{"formula": "TaMo3S6Se2", "sg": "Pm", "case": "neutral missing S atom (VS) (site 5 of 6), calculated in a cell of 24 atoms", "xc": "optB88-vdW", "density of states N(E) averaged over approximately EF ± 0.4 eV [states/eV per atom]": 0.355}
{"formula": "WRu3O8", "sg": "Pmmm", "xc": "optB86b-vdW", "density of states N(E) averaged over approximately EF ± 0.4 eV [states/eV per atom]": 0.752}
{"formula": "HfMoWTiO8", "sg": "Pm", "xc": "PBEsol", "density of states N(E) averaged over approximately EF ± 0.4 eV [states/eV per atom]": 0.478, "spin polarization near the Fermi level [%]": 16.88}
{"formula": "cubic Laves phase NbCo2", "case": "neutral Nb antisite on the Co site (NbCo), calculated in a cell of 24 atoms", "xc": "PBEsol", "density of states N(E) averaged over approximately EF ± 0.4 eV [states/eV per atom]": 1.438, "max. atomic spin moment ms [Bohr magnetons]": 0.005}
{"formula": "R8 germanium", "sg": "R-3", "case": "at a (0001) biaxial strain of +1%", "xc": "PBE", "density of states N(E) averaged over approximately EF ± 0.4 eV [states/eV per atom]": 0.177}
{"formula": "W6Re", "sg": "C2/m", "case": "V substituting for W (next to 2 Re and 6 W), 8.33% V", "xc": "r2SCAN", "density of states N(E) averaged over approximately EF ± 0.4 eV [states/eV per atom]": 0.559}
{"formula": "Sn3Si5", "sg": "R3m", "case": "neutral missing Si atom (VSi) (site 2 of 5), calculated in a cell of 32 atoms", "xc": "optB88-vdW", "density of states N(E) averaged over approximately EF ± 0.4 eV [states/eV per atom]": 0.144}
{"formula": "scandium monosulphide", "sg": "Immm", "case": "Zr dopant on a Sc site (ZrSc), -0.75% equibiaxial strain parallel to (110), Zr doping level 6.25%", "xc": "LDA", "density of states N(E) averaged over approximately EF ± 0.4 eV [states/eV per atom]": 0.507}
{"formula": "CdSn5O6", "sg": "Pmm2", "xc": "r²SCAN+rVV10", "density of states N(E) averaged over approximately EF ± 0.4 eV [states/eV per atom]": 0.112}
{"formula": "beryllium", "sg": "P63/mmc", "xc": "PBEsol", "density of states N(E) averaged over approximately EF ± 0.4 eV [states/eV per atom]": 0.067}
{"formula": "Al5N2P2As", "sg": "R3m", "case": "neutral Cu interstitial, 30-atom cell", "xc": "PBEsol", "density of states N(E) averaged over approximately EF ± 0.4 eV [states/eV per atom]": 0.143}
{"formula": "yttrium nickel borocarbide", "sg": "Fmmm", "xc": "PBEsol", "density of states N(E) averaged over approximately EF ± 0.4 eV [states/eV per atom]": 0.411}